Calculations on Cr3TeSe3 in P63/m, no. 176 with r²SCAN, with faces that a learned potential relaxed and DFT didn't yield a formation energy of a 5 nm nanoparticle from MLIP-relaxed slabs (no DFT relaxation) of -0.520 eV atom⁻¹. Calculations on Zr2Ti3N6 in C2/m, no. 12 with PBEsol, with faces that a learned potential relaxed and DFT didn't yield a formation energy of a 5 nm nanoparticle from MLIP-relaxed slabs (no DFT relaxation) of -1.559 eV atom⁻¹. With r²SCAN, with faces that a learned potential relaxed and DFT didn't, we obtain for Ca3GaN3 in P63/m a formation energy of a 5 nm nanoparticle from MLIP-relaxed slabs (no DFT relaxation) of -0.820 eV atom⁻¹. With r²SCAN, with faces that a learned potential relaxed and DFT didn't, we obtain for BaSrMg2Ta2N6 in P2/c a formation energy of a 5 nm nanoparticle from MLIP-relaxed slabs (no DFT relaxation) of -1.170 eV atom⁻¹. With r²SCAN+rVV10, with faces that a learned potential relaxed and DFT didn't, we obtain for ZnAs2O4 in P42/mbc, no. 135 a formation energy of a 5 nm nanoparticle from MLIP-relaxed slabs (no DFT relaxation) of -1.365 eV atom⁻¹. Calculations on Ca3AuAl3Ge2 in P-62m, no. 189 (face: (0 0 1)) with r²SCAN+rVV10, with faces that a learned potential relaxed and DFT didn't yield a formation energy of a 5 nm nanoparticle from MLIP-relaxed slabs (no DFT relaxation) of -0.507 eV atom⁻¹. With r²SCAN, with faces that a learned potential relaxed and DFT didn't, we obtain for RbSrGa(PO4)2 in C222, no. 21 a formation energy of a 5 nm nanoparticle from MLIP-relaxed slabs (no DFT relaxation) of -2.488 eV atom⁻¹. Calculations on LiAlAs4 in F222, no. 22 with r²SCAN+rVV10, with faces that a learned potential relaxed and DFT didn't yield a formation energy of a 5 nm nanoparticle from MLIP-relaxed slabs (no DFT relaxation) of -0.222 eV atom⁻¹. Calculations on Ti4Ga2C3 in P-3m1, no. 164 with r²SCAN, with faces that a learned potential relaxed and DFT didn't yield a formation energy of a 5 nm nanoparticle from MLIP-relaxed slabs (no DFT relaxation) of -0.610 eV atom⁻¹. Calculations on BaIr2O6 in P-31m, no. 162 with r²SCAN, with faces that a learned potential relaxed and DFT didn't yield a formation energy of a 5 nm nanoparticle from MLIP-relaxed slabs (no DFT relaxation) of -1.294 eV atom⁻¹. Calculations on YCuO2 in P63/mmc, no. 194 (face: (1 0 12)) with r²SCAN+U, with faces that a learned potential relaxed and DFT didn't yield a formation energy of a 5 nm nanoparticle from MLIP-relaxed slabs (no DFT relaxation) of -2.523 eV atom⁻¹. With r²SCAN, with faces that a learned potential relaxed and DFT didn't, we obtain for Cs2ZrTe3O12 in P4332, no. 212 a formation energy of a 5 nm nanoparticle from MLIP-relaxed slabs (no DFT relaxation) of -1.622 eV atom⁻¹. With r²SCAN+rVV10, with faces that a learned potential relaxed and DFT didn't, we obtain for CuGa3Te5 in P213, no. 198 a formation energy of a 5 nm nanoparticle from MLIP-relaxed slabs (no DFT relaxation) of -0.211 eV atom⁻¹. Calculations on Mg3V3O8 in R-3m, no. 166 with r²SCAN, with faces that a learned potential relaxed and DFT didn't yield a formation energy of a 5 nm nanoparticle from MLIP-relaxed slabs (no DFT relaxation) of -2.696 eV atom⁻¹. With PBEsol, with faces that a learned potential relaxed and DFT didn't, we obtain for ScZr2Pt2 in I4/mmm, no. 139 a formation energy of a 5 nm nanoparticle from MLIP-relaxed slabs (no DFT relaxation) of -0.644 eV atom⁻¹. With r²SCAN, with faces that a learned potential relaxed and DFT didn't, we obtain for Ta8SbSe in Pmm2, no. 25 a formation energy of a 5 nm nanoparticle from MLIP-relaxed slabs (no DFT relaxation) of 0.182 eV atom⁻¹.